Calculated properties

r2SCAN+rVV10 predicts that a C atom (bonded to 3 H and C) of intact adsorbed EtOH on bare β-Ga2O3 (010) surface (0.73 nm⁻² coverage) (remark: the surface is metastable, as it has a lower form) has a C-H bond distance of 1.09 Å, a bonded C–C distance of 1.51 Å and a height above the topmost non-hydrogen atom of the adsorbate-free surface of 2.4 Å.
r2SCAN+rVV10 gives the band of the torsion of OH bonded to Si (mixed with the bend of OH bonded to Si and Ta; torsion of OH bonded to Ta; the lower in wavenumber of 2 such; 2 modes per cell) at the reacting site before the step Ta-O-H* + HfCl4 → Ta-O-HfCl3* + HCl (earlier: TaCl5 binds at O-H and loses Cl as HCl, then H2O replaces the grafted group's Cl with OH, releasing HCl (four times)) on α-cristobalite SiO2(101) with 4.9 single silanols per nm² (1.6 nm² cell) (remark: such values missed their lab check in r2SCAN+rVV10; less sure, as it couples to atoms that were held) an intensity-weighted harmonic frequency ΣI_iω_i/ΣI_i of 560 cm⁻¹ and a harmonic frequency ω of the deuterated analog (D for H) of 415 cm⁻¹.